Calculated properties

Crystal	Space group	Theory	Volume per atom [A^3/atom]
triclinic Cd7GaSi7BAs12P4	P1	B3LYP	23